First-principles data

Q: What does r²SCAN+rVV10 give for Li5MgSbTe2 (space group Imm2, no. 44)?
A: The density is 3.45 g/cm³, the energy above competing phases is 28 meV/atom and the cohesive energy is 2.96 eV/atom.